Computed values

| Formula | Symmetry | System | Functional | Remark | Result | expt. |
|---|---|---|---|---|---|---|
| HgCd<sub>3</sub>S<sub>2</sub>Se<sub>2</sub> | Pmm2 | biaxial ε<sub>∥</sub> = -1.5%, (100) plane | PBEsol | - | length of lattice vector a 4.288 Å; b-axis length 4.160 Å; lattice parameter c 11.72 Å; theoretical density 6.038 g/cm³; average nearest-neighbor distance 2.556 Å; shortest center-to-vertex distance in the Hg coordination polyhedron 2.548 Å | - |
| hexagonal graphite (C) | - | +1% (0001) biaxial strain, out-of-plane dimension fixed | r2SCAN+rVV10 | without LO-TO splitting | top zone-centre optical mode 1546 cm⁻¹ | unstrained C (graphite, P63/mmc): highest zone-centre phonon 1588 cm⁻¹ (E2u intralayer mode, IR active, infrared reflectance) |
| Ta<sub>2</sub>Ni<sub>2</sub>Mn<sub>2</sub>O<sub>9</sub> | P-3c1 | - | PBE+U | - | magnetic moment per atom 0.00 μ_B/atom | - |
| Zn6SSe3Te2 | P3m1 | - | r²SCAN | - | electron band mass 0.14 mₑ | - |